Simulation summary

## orthorhombic ZnB₁₂C₂ (Imma), (001)-oriented surface
r²SCAN results
remark: may be polar
specific surface energy: 2.40 J m-2